Computed values

SevenNet-0 (machine-learned potential) gives ScAuIn [P-62m, no. 189] a lowest zone-center optical phonon frequency (negative if imaginary) of 33.07 cm^-1. DFT-HSE06 predicts that Ca2SiTe4 [P2/m, no. 10] (remark: doubtful: it includes the strain energy of another functional's geometry) has an energy difference ΔE with respect to the Cmmm ordered configuration of 198.2 meV atom⁻¹. PBEsol+D3 gives GeI3 [R-3, no. 148] a V/N of 39 Å3/atom. DFT-r2SCAN predicts that Ni2GeSi [Pmc2_1, no. 26] (+1.6% uniaxial strain along [100], other dimensions held) has a mean nearest-neighbour distance of 2.299 Å, a shortest center-to-vertex distance in the Ni coordination polyhedron of 2.275 Å and a maximum distance from Ni to its first-shell neighbors of 2.772 Å.